Simulation summary

crystal & symmetry & case & functional & remark & result \\
\hline
NbPt₉Zr₂ & P4/mmm, tetragonal & Fe on the Pt site (site 2 of 4), 1 in 18 & PBEsol & doubtful: the average over energy may be far from the value at the Fermi level itself, and can even change the other way & density of states within about 0.4 eV of the Fermi energy 0.454 states/eV per atom \\
Pt₂SrZn₄ & P4₂/mnm, tetragonal & neutral Sr self-interstitial, 28-atom cell & r2SCAN & - & density of states within about 0.4 eV of the Fermi energy 0.276 states/eV per atom \\
Si₃Y & I4/mmm, tetragonal & - & optB88-vdW & - & density of states within about 0.4 eV of the Fermi energy 0.380 states/eV per atom \\
tungsten (W) & - & substitutional Bi atom, 1 in 32 & PBEsol & - & density of states within about 0.4 eV of the Fermi energy 0.504 states/eV per atom \\
B₂CoMn₂ & Cmmm, orthorhombic & Pd on the Co site, 1 in 6 & HSE06 & - & density of states within about 0.4 eV of the Fermi energy 0.204 states/eV per atom; spin polarization ratio near the Fermi energy 27.69 %; total spin magnetic moment of the cell 49.06 μB; largest local spin magnetic moment μ_spin 3.571 μB \\
Cu₆PdPt₅ & P2/m, monoclinic & - & LDA & - & density of states within about 0.4 eV of the Fermi energy 1.037 states/eV per atom \\
Ag₄Zn₃ & P6/mmm, hexagonal & - & HISS & - & density of states within about 0.4 eV of the Fermi energy 0.291 states/eV per atom \\
Ru₂Si & C2/m, monoclinic & - & rMS-RPBEl & - & density of states within about 0.4 eV of the Fermi energy 0.636 states/eV per atom \\